DFT results

HfSi2O6 in C2 was studied in r²SCAN (remark: without LO-TO splitting), where its highest zone-center phonon frequency equals 1091 cm⁻¹.
Zn4BeS5 in I-4m2, No. 119 was studied in HSE06 (remark: without LO-TO splitting), where its highest zone-center phonon frequency equals 567 cm⁻¹.